Simulation summary

When Ca2Co(BO3)2 (space group C2/m) is calculated with r2SCAN+U shifted to the HSE06 gap, the n (λ = 589 nm, E at 9° to c) is 1.76, the real part of the refractive index for E ∥ b at 589 nm is 1.81 and the index of refraction at 589 nm approximately perpendicular to the bc-plane is 1.84.
We ran r2SCAN+rVV10 shifted to the HSE06 gap on BaLa2S4 (space group I-42d, #122) and found that its ordinary index no at 589 nm (E ⊥ c) is 2.69 and its index of refraction for c-polarized light (589 nm) is 2.67.
When C14H28CuN2O12S2 (space group P-1, #2) is calculated with r2SCAN+rVV10 shifted to the HSE06 gap, the n (λ = 589 nm, E at 46° to c) is 1.52, the index of refraction at 589 nm along a principal axis tilted 13° from a is 1.68 and the refractive index for 589 nm light polarised at an angle of 46° to the b-axis is 1.68.
We ran r2SCAN+U shifted to the HSE06 gap on Ba2ZrMoO6 (space group I4/mmm, #139) and found that its ordinary index no at 589 nm (E ⊥ c) is 2.39 and its index of refraction for c-polarized light (589 nm) is 2.35.
When K3AcBi2S6 (space group C2/m, #12) is calculated with r2SCAN+rVV10 shifted to the HSE06 gap, the refractive index at 589 nm normal to the ab plane is 2.54, the real part of the refractive index for E ∥ b at 589 nm is 2.77 and the refractive index na at 589 nm is 2.78.
When Al4Cr2O9 (space group P-3c1, #165) is calculated with r2SCAN+U shifted to the HSE06 gap, the ordinary index no at 589 nm (E ⊥ c) is 1.92 and the index of refraction for c-polarized light (589 nm) is 1.91.
When CeGa3(BO3)4 (space group R32, #155) is calculated with r2SCAN+U shifted to the HSE06 gap, the ordinary index no at 589 nm (E ⊥ c) is 1.77 and the index of refraction for c-polarized light (589 nm) is 1.71.
When PbHgS2 (space group R-3m, #166) is calculated with r2SCAN+rVV10 shifted to the HSE06 gap, the ordinary index no at 589 nm (E ⊥ c) is 2.61 and the index of refraction for c-polarized light (589 nm) is 3.23.